{"formula": "a-SiO2", "case": "reaction Si-O + H2O → Si-OH + H-O of one molecule with one Si-O bond, attack at the Si of one SiO4 unit, 1.65 Å bond picked for low final-state energy, leaving O shared by 2 Si with a bridging angle of 157°", "xc": "r²SCAN+rVV10", "remark": "a learned potential made the glass", "computed zone-center band gap of the bare supercell before adding the molecule [eV]": 6.22, "computed E_g (supercell, Γ, pre-reaction complex) [eV]": 5.90, "computed transition-state band gap at Γ [eV]": 5.89, "computed E_g (supercell, Γ, product state) [eV]": 6.09}
{"formula": "inward diffusion of N at the Ru(0001) surface", "case": "1.7 N atoms/nm², from its most stable site on the surface to that up to 2.15 Å deep", "xc": "rev-vdW-DF2 + harmonic transition-state theory", "decimal logarithm of the rate constant k in reciprocal seconds at 200 °C": -16.5, "decimal logarithm of the rate constant k in reciprocal seconds at 300 °C": -11.4, "decimal logarithm of the rate constant k in reciprocal seconds at 400 °C": -7.8}
{"formula": "In-Ga-Zn oxide (amorphous, 2:2:1 metal atomic ratio)", "case": "98 O atoms, defect-free, melt-quenched sample 5", "xc": "DFT (r2SCAN)", "remark": "not checked against measurements; a learned potential made the glass", "mean initial-state ΔE_B(O 1s) for the 6 sites with 2 Ga + 1 Zn coordination (zero at the mean of all O sites) [eV]": -0.15, "O 1s XPS binding energy shift from the all-O average (initial-state approximation, mean of the 5 sites coordinated to 3 Ga) [eV]": 0.30, "mean initial-state ΔE_B(O 1s) for the 13 sites with 2 In + 1 Ga coordination (zero at the mean of all O sites) [eV]": -0.38, "mean initial-state ΔE_B(O 1s) for the 4 sites with 2 In + 2 Ga coordination (zero at the mean of all O sites) [eV]": 0.23, "mean O 1s core-level binding-energy shift for the 12 sites with 2 In, 1 Ga and 1 Zn nearest neighbors (initial state, relative to the mean of all O sites) [eV]": 0.24, "mean initial-state ΔE_B(O 1s) for the 3 sites with 2 In + 1 Zn coordination (zero at the mean of all O sites) [eV]": -0.66}
{"formula": "wurtzite GaN", "case": "oxygen–fluorine complex (O_N–F_N), energetically preferred configuration in each charge state", "xc": "DD-r²SCAN", "remark": "the pair may not be bound; not checked against measurements", "relaxation volume ΔV_rel of the +3 charge state, Fermi energy at the valence band edge [Å³]": 8.2, "relaxation volume at charge +3, Fermi level at the bottom of the conduction band [Å³]": 26.3, "change in formation energy per unit tensile biaxial strain in the (001) plane for charge state +3 with the Fermi level at the valence band maximum [meV/%]": -262, "strain sensitivity of the defect formation energy under [100] uniaxial tensile stress, signed minimum over orientations (q = +3, Fermi level at VBM) [meV/%]": -92, "max ∂E_form/∂ε for [100] uniaxial stress, tension positive, maximum taken over orientations, charge state q = +3, ε_F = VBM [meV/%]": -85}
{"formula": "chlorinated α-Al2O3(0001) (terminal Cl: 5.1 nm⁻², bridging OH: 5.1 nm⁻²)", "case": "etch step *AlCl + HCl(g) → *AlCl-Cl + H (on 1 Cl) (HCl splitting its H-Cl bond), simulation cell of 1.37 nm²", "xc": "rev-vdW-DF2//r²SCAN+rVV10", "remark": "not checked against measurements", "adsorption energy E_ads before reaction (negative = exothermic) [eV]": -0.16, "energy of the same dissociation (from the separated reactants to its lowest product found, which may be bonded otherwise than in the equation) [eV]": -0.16}
{"formula": "otherwise H-saturated Si(111)", "case": "reaction CH3* + H* → CH4(g) (recombinative desorption) at two neighbouring top atoms (Ge-CH3 and Ge-H), A = 1.15 nm² per surface cell", "xc": "RPBE//r²SCAN+rVV10", "remark": "r2SCAN+rVV10 missed its lab check on barriers; a state with two lone dangling bonds may have a lower, spin-polarized form", "energy barrier [eV]": 2.41, "backward barrier from the adsorbed products [eV]": 1.48}
{"formula": "bcc Mo(110) / 7.2 F atoms per nm² / hcp Ru(0001) junction", "case": "written bottom/top, 14:15 surface unit cells matched, mismatch strain up to 1.4%, each crystal twisted by 11° from the previous one (close-packed rows)", "xc": "DFT (r2SCAN)", "remark": "an idealized interface", "average Bader charge per F atom in the interlayer [e]": -0.71, "shortest F–Mo interatomic distance [Å]": 2.04, "shortest F–Ru interatomic distance [Å]": 2.08}
{"formula": "polar Pca2₁ Hf0.5Zr0.5O2 containing Mg on 6.25% of cation sites together with compensating O-site vacancies on 3.12% of O sites", "case": "(001) film, ε_xx = ε_yy = +2%, single SQS cell (Hf15Zr15Mg2O62)", "xc": "DFT (r2SCAN)", "remark": "not checked against measurements", "tr(ε^S)/3 (static, relative)": 26.0, "ε_⊥ (static, normal to the film plane, fixed strain)": 28.1, "average ion-clamped dielectric constant ε_∞": 4.71, "static relative permittivity ε_r along the long axis a at constant strain": 21.3, "ε_22(0), electronic plus ionic, at fixed strain": 28.7, "polar-axis (c) static dielectric constant, strain-clamped": 28.1}
{"formula": "bare cubic TaN(100), distorted", "case": "F atom (in C4F6; bonded to C; F-C 1.29 Å; one of 2 alike) of reacted octafluorocyclobutane (split into C4F6 (on Ta) and 2 × F (on Ta)), coverage 0.65 per nm²", "xc": "r²SCAN ΔSCF on r²SCAN+rVV10 geometries", "remark": "not checked against measurements; the thin slab distorts; the surface is metastable, as it has a lower form; the slab is probably too thin, so it may be 0.4 eV off; other products may be lower", "F 1s XPS chemical shift referenced to F bonded to C in the free C4F8 molecule after addition of the adsorbate-free surface's work function [eV]": -2.20, "initial-state contribution to the fluorine 1s chemical shift from fluorine bonded to carbon in C4F8 vapour, corrected by adding the adsorbate-free substrate's work function [eV]": 0.18, "F 1s final-state shift (screening part only) vs. C-bonded F in C4F8(g), after adding the adsorbate-free surface work function [eV]": -2.38}
{"formula": "Si(100)(2×1) with two F atoms per dimer (one on each Si)", "case": "etch step F2(g) → F (on a further Si and a further Si) + F (on the site's neighbour Si), with the surface's Si-Si parted (the first reaction of F2 near the Si-Si back bond of (*Si)2(*SiF)SiF; biaxially strained by +2%), simulation cell of 1.23 nm²", "xc": "r²SCAN+rVV10", "zero-point energy correction to the reaction energy relative to the separated reactants [eV]": 0.04}
{"formula": "Al-terminated θ-CuAl2(110) / 3 atomic planes of Ta-terminated rock-salt TaN(111) / Al-terminated θ-CuAl2(110) junction", "case": "layers given from bottom to top, coincidence supercell of 3:7:3 surface cells, strain ≤ 2.1%, close-packed directions rotated by 17° then 17° from one crystal to the next", "xc": "DFT (r2SCAN)", "remark": "this method missed its lab check; an idealized interface; a layer is distorted or partly rebuilt", "work of adhesion between the TaN and the upper CuAl2 [J m-2]": 3.18}
{"formula": "wurtzite-type Al0.67Sc0.33N with lutetium substituted on 2.08% of the cation sites", "case": "stress-free, one Al31Sc16LuN48 SQS, homogeneous ferroelectric reversal along the path through the layered-hexagonal nonpolar reference", "xc": "r²SCAN+rVV10", "V‡ per cation site [Å³]": 22.24, "saddle-point c/a ratio": 1.293, "computed E_gap (at the transition state) [eV]": 1.97}
{"formula": "amorphous In-Ga-Zn oxide (In:Ga:Zn = 5:1:3)", "case": "In atom (bonded to 5 O at 2.10 to 2.21 Å), defect-free, quenched sample 2", "xc": "r²SCAN with semicore states", "remark": "such values missed their lab check, which had only other elements; a learned potential made the glass", "¹¹⁵In quadrupole coupling C_Q (eQV_zz/h) [MHz]": -199}
{"formula": "conversion of NH3 + W(O)2(OH)(OW(O)2(OH)) to W(O)2(OH)(NH2) + W(O)2(OH)2 in water", "case": "undissociated solutes at 1 mol L⁻¹ in pure water, no explicit solvent molecules", "xc": "PBE0-D3(BJ)/SMD//B3LYP-D4", "remark": "checked against only a few measurements", "ΔG at 25 °C [kJ/mol]": 16.0}
{"formula": "Ruddlesden-Popper Ca3Hf2O7", "case": "(001) film at -2% biaxial strain, space group Cmc21, the ideal Ruddlesden-Popper cell's axes a ≤ b, single domain at 0 K and fixed strain", "xc": "r²SCAN+rVV10 with PBEsol's Born charges and ε∞", "remark": "not checked against measurements", "average static permittivity ⟨ε_s⟩": 21.3, "static k value in the film thickness direction": 22.2, "static relative permittivity along the a axis": 20.9, "static dielectric constant along b": 20.9, "static relative permittivity along the c axis": 22.2}
{"formula": "amorphous InGaZnO4 generated with a cooling rate of 270 K/ps", "case": "O atom (bonded to 1 Ga and 3 Zn; 3.22 Å from the defect) at an O vacancy holding one H (charge -1; as H on metal; the missing O was bonded to 2 In and 1 Ga; nearest metals Zn at 1.5 Å, In at 1.9 Å, Zn at 2.1 Å, Zn at 2.6 Å and Ga at 3.0 Å)", "xc": "DFT (r2SCAN)", "remark": "not checked against measurements; a learned potential made the glass; metals trap two of the electrons, and in HSE06 such forms are almost never as stable as charge +1; includes a lasting rearrangement of the glass; without the cell's charged background, about 0.2 eV higher per unit of positive charge; with the core hole its sign may differ", "initial-state oxygen 1s core-electron binding energy minus its mean value in the film without defects [eV]": 0.13, "initial-state O 1s core-level shift (CLS) from the same atom's binding energy in the pristine structure [eV]": -0.03}